Simulation summary

* cubic SiGe (F-43m, #216), knocked-on silicon atom, single 9.95 eV recoil event, 4 Ge nearest neighbours, 144-atom supercell at 0 K, initial velocity ~3° from [-1-1-1] and 68° from the vector to one of those neighbours, aimed to miss the Ge atom 4.1 Å ahead by 2.1 Å: r2SCAN molecular dynamics instantaneous KE of the primary recoil (t = 4.04 fs) 9.43 eV, instantaneous KE of the primary recoil (t = 5.44 fs) 9.11 eV, instantaneous KE of the primary recoil (t = 8.31 fs) 8.40 eV, instantaneous KE of the primary recoil (t = 11.31 fs) 7.74 eV, instantaneous KE of the primary recoil (t = 17.65 fs) 6.73 eV, instantaneous KE of the primary recoil (t = 24.44 fs) 5.79 eV
* Si3N4, knocked-on nitrogen atom, β-Si3N4 structure, on a threefold axis, bonded to 3 Si, 182-atom cell at 0 K, kicked along [-0.81 1 -0.19 -0.42], 18° from pointing at a bonded neighbour, on a line that passes 0.6 Å from the Si atom 1.6 Å ahead, one trajectory after a recoil of 32.6 eV: r2SCAN molecular dynamics instantaneous KE of the primary recoil (t = 291.49 fs) 0.03 eV